[r²SCAN+U, scaled to measurement] Ba2SrMgTa2O9 (space group P63/mmc): Mn²⁺ emission energy (r2SCAN+U) = 1.64 eV
[r²SCAN+U, scaled to measurement] SrWO4 (space group I41/amd): Mn²⁺ emission energy (r2SCAN+U) = 2.27 eV
[r²SCAN+U, scaled to measurement] Zn3Sb4O6F6 (space group I-43m): Mn²⁺ emission energy (r2SCAN+U) = 2.08 eV
[r²SCAN+U, scaled to measurement] Mg13Al2O16 (space group R-3m): Mn²⁺ emission energy (r2SCAN+U) = 1.84 eV
[r²SCAN+U, scaled to measurement] Mg2CdS3 (space group P3m1): Mn²⁺ emission energy (r2SCAN+U) = 1.86 eV
[r²SCAN+U, scaled to measurement] Mg3Sc(AsO4)(SO4)3 (space group P-4m2): Mn²⁺ emission energy (r2SCAN+U) = 2.60 eV
[r²SCAN+U, scaled to measurement] Mg2AlO2(BO3) (space group Pbam), ion: Mn2+: Mn²⁺ emission energy (r2SCAN+U) = 1.58 eV
[r²SCAN+U, scaled to measurement] Na7Mg8Au7HfSn3Sb2O28 (space group P1): Mn²⁺ emission energy (r2SCAN+U) = 1.68 eV
[r²SCAN+U, scaled to measurement] Ca2YMg2Ge2O8(AsO4) (space group I41/acd), ion: Mn2+, site: Mg: Mn²⁺ emission energy (r2SCAN+U) = 1.67 eV
[r²SCAN+U, scaled to measurement] CaZnZrF8 (space group I-4): Mn²⁺ emission energy (r2SCAN+U) = 2.27 eV
[r²SCAN+U, scaled to measurement] CaSi2Se5 (space group Cmce), ion: Mn2+: Mn²⁺ emission energy (r2SCAN+U) = 1.54 eV
[r²SCAN+U, scaled to measurement] LiMgCl3 (space group R3c), ion: Mn2+: Mn²⁺ emission energy (r2SCAN+U) = 2.07 eV
[r²SCAN+U, scaled to measurement] CaLaScHfO6 (space group Pc): Mn²⁺ emission energy (r2SCAN+U) = 2.20 eV
[r²SCAN+U, scaled to measurement] Zn4Ta2O9 (space group Pbcn): Mn²⁺ emission energy (r2SCAN+U) = 1.71 eV
[r²SCAN+U, scaled to measurement] Li2Ag3Zn2AlF12 (space group I41/a): Mn²⁺ emission energy (r2SCAN+U) = 2.09 eV
[r²SCAN+U, scaled to measurement] Mg5Cd3Hf3SnO16 (space group P1): Mn²⁺ emission energy (r2SCAN+U) = 2.52 eV